DFT results

Fe3PtNi2 (Pmma); DFT (PBEsol); mean density of states in a window of roughly ±0.4 eV centred on E_F 0.809 states/eV per atom; spin polarisation near the Fermi level -29.54 %; max. atomic spin moment m_s 2.756 μ_B
orthorhombic FeCoPt (No. 44); r2SCAN meta-GGA; total magnetic moment per atom 1.74 μB/atom